Simulation summary

HSE06 run on monoclinic Sn4Ge4SSe7 in No. 6, neutral point defect S_{Se} (site 5 of 5), 32-atom supercell, elemental reference states (remark: doubtful: it includes the strain energy of another functional's geometry) finished: formation energy = -0.01 eV
HSE06 run on cubic Sn6SiO8 in No. 216 finished: formation energy = -1.54 eV per atom
PBEsol run on monoclinic In3PSb2 in No. 8, (0 1 0) facet, thickness t = 20.1 Å finished: ionization energy = 4.55 eV
PBEsol run on orthorhombic V2Pt in No. 69, (0 0 1) facet, thickness t = 17.6 Å finished: density of states within about 0.2 eV of the Fermi level = 1.345 states/eV per atom
r2SCAN run on WRhPt in I4mm, (110) surface, 3.9 Å film finished: work function = 4.94 eV
optB88-vdW run on rhombohedral TaSi6C7 in No. 160, point defect Ge_{C} (site 7 of 7), doped with 3.57% germanium finished: density of states within about 0.4 eV of the Fermi level = 0.166 states/eV per atom
HSE06 run on cubic Cs2CrF6 in No. 225, (1 1 0) facet, thickness t = 12.6 Å finished: calculated band gap = 2.85 eV
PET-MAD-S 1.6 (machine-learned potential) run on trigonal SrAgCu2Sb2 in No. 164 finished: lowest optical phonon at the zone centre (negative if imaginary) = 59.67 cm⁻¹
PBEsol run on orthorhombic GdRu2B2 in No. 70, (0 1 0) facet, thickness t = 4.4 Å finished: magnetic moment = 1.41 μB per atom
LDA run on Ba2S in P4/nmm, neutral Ba interstitial, 24-atom cell, S-rich (remark: doubtful: it includes the strain energy of another functional's geometry) finished: formation energy = 3.51 eV
PBEsol run on CoNi6Sb in P4/mmm, neutral Ni vacancy (next to 4 Co and 8 Ni), 32-atom cell finished: density of states within about 0.4 eV of the Fermi level = 1.164 states/eV per atom, spin polarisation near the Fermi level = -53.17 %, net spin moment of the cell = 16.25 μB, largest spin moment on one atom = 1.882 μB
LDA run on rhombohedral H3OBr in No. 160, sheet, 2L finished: electron effective mass = 0.46 electron masses
HSE06 run on tetragonal La2RhBi4 in No. 115, neutral point defect V_{Bi} (site 3 of 3), 28-atom supercell, elemental reference states (remark: doubtful: it includes the strain energy of another functional's geometry) finished: formation energy = 2.12 eV
r2SCAN+D3(BJ)-ATM run on CuSn2GaO4 in C2/m, (100) surface, 5.6 Å film finished: surface energy = 0.43 J/m²
PBEsol run on monoclinic SrPb2B3P3O15 in No. 5 finished: calculated band gap = 4.72 eV
LAK run on orthorhombic In3PAs2 in No. 44 (remark: doubtful: it includes the strain energy of another functional's geometry) finished: formation energy = -0.44 eV per atom
TASK run on rhombohedral Cd3ZnS3Te in No. 160, (11-20) facet, thickness t = 12.4 Å finished: ionization energy = 6.07 eV
HSE06 run on Zr2Sn6S11BrTe4 in Cm finished: density of states within about 0.4 eV of the Fermi level = 0.192 states/eV per atom
PBEsol run on trigonal Ba3MnNb2O9 in No. 164, neutral point defect V_{Nb}, 30-atom host supercell finished: net spin moment of the cell = 5 μB, largest spin moment on one atom = 2.421 μB
r2SCAN+rVV10 run on tetragonal BeNi2Si in No. 123 finished: density of states within about 0.4 eV of the Fermi level = 0.431 states/eV per atom
PBEsol run on orthorhombic MoMn2B4 in No. 71 finished: magnetic moment = 0.48 μB per atom
HSE06 run on triclinic Ta2WSnS8 in No. 1 finished: density of states within about 0.4 eV of the Fermi level = 0.282 states/eV per atom
PBEsol run on tetragonal LaCoAs2 in No. 129, neutral point defect As_{Co}, 32-atom supercell, elemental reference states finished: formation energy = 1.95 eV
r2SCAN run on trigonal Mg6RhIn2 in No. 157, neutral point defect V_{In}, 54-atom supercell, elemental reference states finished: formation energy = 1.13 eV